r2SCAN+rVV10 with HSE06 band edges gives a missing Cl atom in ScLiCs₂Cl₆ in R3̄m, no. 166 (Wyckoff position 18h (0.16, 0.84, 0.46)) a 300 K emission peak width (FWHM) for capture of a VBM hole by the 0 charge state of 0.57 eV.
r2SCAN with HSE06 band edges gives P at the S position in NaBS₂ (sodium metathioborate) in R3̄c, no. 167 (18e Wyckoff site, (x, y, z) = (0.88, 0, 0.25)) a luminescence band width at 300 K for capture of an electron by the defect with charge 0 of 0.47 eV.
r2SCAN with HSE06 band edges predicts that a missing Sr atom in Sr₂NF (strontium nitride fluoride) in Fd3̄m, no. 227 has a luminescence band width at 300 K for capture of an electron by the defect with charge -1 of 0.46 eV.
DD-RSH-CAM predicts that Ru at the Ba position in tetragonal barium titanate (remark: further charges may be stable; By its imaginary polar vibration the perfect crystal would distort at 0 K, and these numbers are for the undistorted form) has a 300 K emission peak width (FWHM) for capture of a VBM hole by the 0 charge state of 0.66 eV.
r2SCAN with HSE06 band edges gives interstitial Ga in AlGa₂N₃ in Imm2, no. 44 a 300 K emission peak width (FWHM) for capture of a VBM hole by the +1 charge state of 0.61 eV.
HSE06 gives O on P's site in GaAl3P4 in P-43m a 300 K emission peak width (FWHM) for capture of a VBM hole by the 0 charge state of 0.42 eV.
r2SCAN+rVV10 with HSE06 band edges gives F at the Se position in ZnTmCsSe₃ in Cmcm, no. 63 (8f site at (0, 0.38, 0.56)) a 300 K emission peak width (FWHM) for capture of a VBM hole by the -1 charge state of 0.52 eV.
r2SCAN with HSE06 band edges gives Ca on Ge's site in zinc-blende GeSi in F-43m (remark: further charges may be stable) a luminescence band width at 300 K for capture of an electron by the defect with charge 0 of 0.23 eV.
r2SCAN with HSE06 band edges gives N at the O position in As₂O₅ (arsenic pentoxide) in P2₁2₁2₁, no. 19 (Wyck. 4a, frac. coords. 0.21 0.22 0.25) a 300 K emission peak width (FWHM) for capture of a VBM hole by the -1 charge state of 0.68 eV.
HSE06 predicts that Sn at the Al position in Al₇BN₈ in Cm, no. 8 (4b site (0.34, 0.24, 0.17)) has a 300 K emission peak width (FWHM) for capture of a VBM hole by the 0 charge state of 0.77 eV.
r2SCAN+rVV10 with HSE06 band edges gives a missing In atom in InAgGeTe₄ in I4̄, no. 82 (remark: further charges may be stable) a 300 K emission peak width (FWHM) for capture of a VBM hole by the -2 charge state of 0.34 eV.
HSE06 predicts that interstitial Ba in BaTi5O11 in P21/c has a 300 K emission peak width (FWHM) for capture of a VBM hole by the +1 charge state of 0.71 eV.